{"formula": "KGa2Cl7", "sg": "Pna21", "xc": "r2SCAN+rVV10 shifted to the HSE06 gap", "direct absorption onset at α = 1 μm⁻¹ [eV]": 5.84, "theoretical absorption onset energy minus bandgap [eV]": 0.03, "direct absorption onset at α = 10 μm⁻¹ [eV]": 6.35, "α at 589 nm (direct transitions only) [per μm]": 0.00, "ideal solar cell efficiency η (thickness L = 0.5 μm, direct absorption) [%]": 0.0}
{"formula": "Sr(BF4)2", "sg": "C2/m", "xc": "r2SCAN shifted to the HSE06 gap", "direct absorption onset at α = 1 μm⁻¹ [eV]": 11.22, "theoretical absorption onset energy minus bandgap [eV]": 0.52, "direct absorption onset at α = 10 μm⁻¹ [eV]": 11.57, "α at 589 nm (direct transitions only) [per μm]": 0.00, "ideal solar cell efficiency η (thickness L = 0.5 μm, direct absorption) [%]": 0.0}
{"formula": "LiCmTi₂O₆", "sg": "#26", "xc": "r2SCAN shifted to the HSE06 gap", "direct absorption onset at α = 1 μm⁻¹ [eV]": 4.36, "theoretical absorption onset energy minus bandgap [eV]": 0.17, "direct absorption onset at α = 10 μm⁻¹ [eV]": 4.53, "α at 589 nm (direct transitions only) [per μm]": 0.00, "ideal solar cell efficiency η (thickness L = 0.5 μm, direct absorption) [%]": 0.0}
{"formula": "MnDyCsS₃", "sg": "#63", "xc": "r2SCAN+rVV10 shifted to the HSE06 gap", "remark": "4f levels left out", "direct absorption onset at α = 1 μm⁻¹ [eV]": 3.32, "theoretical absorption onset energy minus bandgap [eV]": 0.19, "direct absorption onset at α = 10 μm⁻¹ [eV]": 3.82, "α at 589 nm (direct transitions only) [per μm]": 0.00, "ideal solar cell efficiency η (thickness L = 0.5 μm, direct absorption) [%]": 2.2}
{"formula": "Nd2MoTe3O12", "sg": "Pnma", "xc": "r2SCAN+rVV10 shifted to the HSE06 gap", "remark": "4f levels left out", "direct absorption onset at α = 1 μm⁻¹ [eV]": 4.49, "theoretical absorption onset energy minus bandgap [eV]": 0.31, "direct absorption onset at α = 10 μm⁻¹ [eV]": 4.73, "α at 589 nm (direct transitions only) [per μm]": 0.00, "ideal solar cell efficiency η (thickness L = 0.5 μm, direct absorption) [%]": 0.0}
{"formula": "PaGaLiCl₆", "sg": "#163", "xc": "r2SCAN+rVV10 shifted to the HSE06 gap", "direct absorption onset at α = 1 μm⁻¹ [eV]": 4.57, "theoretical absorption onset energy minus bandgap [eV]": 1.21, "direct absorption onset at α = 10 μm⁻¹ [eV]": 5.33, "α at 589 nm (direct transitions only) [per μm]": 0.00, "ideal solar cell efficiency η (thickness L = 0.5 μm, direct absorption) [%]": 0.5}
{"formula": "Cm₂SeF₄", "sg": "#166", "xc": "r2SCAN shifted to the HSE06 gap", "direct absorption onset at α = 1 μm⁻¹ [eV]": 4.39, "theoretical absorption onset energy minus bandgap [eV]": 0.00, "direct absorption onset at α = 10 μm⁻¹ [eV]": 4.51, "α at 589 nm (direct transitions only) [per μm]": 0.00, "ideal solar cell efficiency η (thickness L = 0.5 μm, direct absorption) [%]": 0.0}
{"formula": "NpTeO₆", "sg": "#148", "xc": "r2SCAN shifted to the HSE06 gap", "direct absorption onset at α = 1 μm⁻¹ [eV]": 3.50, "theoretical absorption onset energy minus bandgap [eV]": 0.78, "direct absorption onset at α = 10 μm⁻¹ [eV]": 3.96, "α at 589 nm (direct transitions only) [per μm]": 0.00, "ideal solar cell efficiency η (thickness L = 0.5 μm, direct absorption) [%]": 1.1}
{"formula": "C₁₃H₁₇NO₂S", "sg": "#2", "xc": "r2SCAN+rVV10 shifted to the HSE06 gap", "direct absorption onset at α = 1 μm⁻¹ [eV]": 4.21, "theoretical absorption onset energy minus bandgap [eV]": 0.05, "direct absorption onset at α = 10 μm⁻¹ [eV]": 4.23, "α at 589 nm (direct transitions only) [per μm]": 0.00, "ideal solar cell efficiency η (thickness L = 0.5 μm, direct absorption) [%]": 0.0}
{"formula": "Dy₂KCl₇", "sg": "#14", "xc": "r2SCAN+rVV10 shifted to the HSE06 gap", "remark": "4f levels left out", "direct absorption onset at α = 1 μm⁻¹ [eV]": 6.00, "theoretical absorption onset energy minus bandgap [eV]": 0.15, "direct absorption onset at α = 10 μm⁻¹ [eV]": 6.49, "α at 589 nm (direct transitions only) [per μm]": 0.00, "ideal solar cell efficiency η (thickness L = 0.5 μm, direct absorption) [%]": 0.0}
{"formula": "TaCuO₃", "sg": "#148", "xc": "r2SCAN shifted to the HSE06 gap", "direct absorption onset at α = 1 μm⁻¹ [eV]": 2.99, "theoretical absorption onset energy minus bandgap [eV]": 0.01, "direct absorption onset at α = 10 μm⁻¹ [eV]": 3.10, "α at 589 nm (direct transitions only) [per μm]": 0.00, "ideal solar cell efficiency η (thickness L = 0.5 μm, direct absorption) [%]": 4.7}
{"formula": "C₁₀H₁₆Ag₂I₄N₄", "sg": "#2", "xc": "r2SCAN+rVV10 shifted to the HSE06 gap", "direct absorption onset at α = 1 μm⁻¹ [eV]": 3.97, "theoretical absorption onset energy minus bandgap [eV]": 0.18, "direct absorption onset at α = 10 μm⁻¹ [eV]": 4.54, "α at 589 nm (direct transitions only) [per μm]": 0.00, "ideal solar cell efficiency η (thickness L = 0.5 μm, direct absorption) [%]": 0.0}